Calculated properties

| formula | case | method | remark | result |
|---|---|---|---|---|
| pristine (0001) facet of α-phase Al<sub>2</sub>O<sub>3</sub> | surface Al atom (bonded to 3 O, and to F of the adsorbate; 0.2 Å above the adsorbate-free surface's top heavy atom) beside intact adsorbed CH3F, coverage = 0.73/nm2 | r2SCAN ΔSCF on r2SCAN+rVV10 geometries | its lab check passed, but had no case like this; its calibration, in a metal, may not carry over | E<sub>B</sub>(Al 2p3/2) (adsorbate-free surface E<sub>vac</sub> = 0, calibrated to one experimental line) 78.91 eV |
| partially F-terminated AlN(0001) (three F to every four top Al atoms) | surface Al atom (bonded to 3 N; 2.1 Å below the adsorbate-free surface's top heavy atom) beside intact adsorbed AlMe3, coverage = 1.00/nm2 | PBEsol ΔSCF on r2SCAN+rVV10 geometries | its lab check passed, but had no case like this; the slab has an unscreened polarization field; the slab's own field lowers the top's lines by roughly 0.55 eV against the substrate's; its calibration, in a metal, may not carry over; a bond of the surface opens | E<sub>B</sub>(Al 2p3/2) (adsorbate-free surface E<sub>vac</sub> = 0, calibrated to one experimental line) 80.61 eV |
| uncovered (111) face of aluminum | surface Al atom (bonded to 7 Al, and to Cl and W of the adsorbate; 0.3 Å above the adsorbate-free surface's top heavy atom) beside intact adsorbed WCl5, coverage = 0.91/nm2 | RPBE ΔSCF on r2SCAN+rVV10 geometries | its lab check passed, but had no case like this; may be in another magnetic state | Al 2p3/2 BE (vs. E<sub>F</sub>, one-point calibration to experiment) 73.02 eV; ΔBE(Al 2p3/2) vs. the substrate peak 0.37 eV |